First-principles data

Within r²SCAN, LaNi3Ge2 [P63/mmc] is found to have a magnetic moment of 0.00 μ_B/atom.
Within r2SCAN+U, Cr$_2$O$_6$Te [P4$_2$/mnm, tetragonal] is found to have a magnetic moment of 0.00 μ_B/atom.
alpha-alumina [R$\bar{3}$c, rhombohedral] was studied in r²SCAN, where its magnetic moment equals 0.00 μ_B/atom.
Within r2SCAN+rVV10, SbSe$_7$Sn$_4$ [P$\bar{3}$m1, trigonal] is found to have a magnetic moment of 0.00 μ_B/atom.
Zr3TlN [Cmcm] was studied in r²SCAN, where its magnetic moment equals 0.00 μ_B/atom.
Within r2SCAN0, BaMgO2 [P3121] is found to have a magnetic moment of 0.00 μ_B/atom.
Fe$_2$Ga$_3$Mn$_4$ [I4/mmm, tetragonal] was studied in r²SCAN, where its magnetic moment equals 0.51 μ_B/atom.
Within r2SCAN+rVV10, Ra2Mn2Bi2O [P63/mmc] is found to have a magnetic moment of 0.00 μ_B/atom.
half-Heusler BiNiY was studied in r²SCAN, where its magnetic moment equals 0.00 μ_B/atom.
Pd$_3$SrTl$_2$ [P6/mmm, hexagonal] was studied in r²SCAN, where its magnetic moment equals 0.00 μ_B/atom.
LiPdBi2 [P-3m1] was studied in r²SCAN, where its magnetic moment equals 0.00 μ_B/atom.
AcCaPt$_4$ [F$\bar{4}$3m, cubic] was studied in r²SCAN, where its magnetic moment equals 0.00 μ_B/atom.
Within r2SCAN+rVV10, breyite (calcium metasilicate) is found to have a magnetic moment of 0.00 μ_B/atom.
Within r²SCAN, AlTi$_2$Zn$_2$ [Cmmm, orthorhombic] (remark: the magnetic order is undecided) is found to have a magnetic moment of 0.34 μ_B/atom.
potassium tetrathiophosphate [Pnma, orthorhombic] was studied in r²SCAN, where its magnetic moment equals 0.00 μ_B/atom.
Within r2SCAN+rVV10, Al$_8$As$_7$P [F$\bar{4}$3m, cubic] is found to have a magnetic moment of 0.00 μ_B/atom.